Simulation summary

At the DFT (r2SCAN) level, intermetallic NiFe (R3̄m, no. 166) (remark: doubtful: it includes the strain energy of another functional's geometry) shows a total energy with respect to the P4mm structure of 69.67 meV per atom.
At the DFT (LDA) level, rhombohedral barium metatitanate (remark: doubtful: it includes the strain energy of another functional's geometry) shows a total energy with respect to the P4mm structure of -0.14 meV per atom.
According to PBE0, cubic perovskite lead(II) titanate (started as Pmmm) (remark: doubtful: it includes the strain energy of another functional's geometry) has a total energy with respect to the P4mm structure of 34.41 meV per atom.